Computed values

a short-circuited RuO₂(100)/Hf₀.₅Zr₀.₅O₂(001)/RuO₂(100) capacitor with a polar Pca2_1 film and O-terminated electrodes (8 cation planes thick, ordered alloy, rutile RuO2 strained to fit the film, abrupt single-domain model, polarization counted from cubic fluorite, with 1/2 O removed and 1/2 N added for each outermost cation at its top interface, polarized away from the top interface) was studied in r2SCAN+rVV10 (remark: not checked against measurements; an electrode reconstructed; sensitive to spin), where its displacement field D in the middle of the film equals 41.4 μC/cm2.